First-principles data

[r2SCAN+rVV10] amorphous form of AlOF, ligand transfer F* + NbCl5 → Cl* + NbFCl4, which hands Cl to a top Al atom (originally bonded to 4 F and 2 O), 1.39 nm² supercell (remark: one site of one small amorphous model; the starting site has a lower form): chlorine-aluminum distance in the transition-state geometry, for the bond that forms = 2.47 Å, niobium-fluorine distance in the transition-state geometry, for the bond that forms = 2.14 Å, Nb-Cl separation at the saddle point (bond broken in the reaction) = 3.11 Å, F-Al separation at the saddle point (bond broken in the reaction) = 1.77 Å, lower bound on ν‡, the imaginary frequency at the saddle point = 58 cm^-1